Computed values

formula & symmetry & system & theory & calculated band gap [eV] \\
\hline
BaGe$_{2}$Sn$_{3}$ & No. 191 & - & r2SCAN+SOC & 0.00 \\
TaOI$_{2}$ & No. 12 & - & HSE06+D3 & 1.72 \\
Nb$_{2}$ZrTiS$_{4}$Se$_{4}$ & No. 12 & - & HISS & 0.00 \\
YPdAg$_{4}$ & No. 216 & in the unit cell of CaPdAg$_{4}$ & hybrid DFT (HSE06) & 0.00 \\